| crystal | space group | system | theory | remark | result |
|---|---|---|---|---|---|
| rhombohedral Co4Cu | R-3m, No. 166 | - | DFT-PBEsol | without LO-TO splitting | highest phonon wavenumber at q = 0 (without LO–TO splitting) 294 cm⁻¹ |
| tetragonal ZrTiNbSb | I4/mmm, No. 139 | - | DFT-HSE06 | - | V/N 19.4 A^3/atom |
| monoclinic CaY3Bi4 | P2/c, No. 13 | - | r²SCAN+SOC | - | calculated E_gap 0.00 eV |
| trigonal PbB2O3F2 | P31m, No. 157 | neutral Cu interstitial (Cu_i), 24-atom supercell | rev-vdW-DF2 | - | total magnetic moment per cell 0.999 μB; largest single-site spin moment (m_max) 0.259 μB |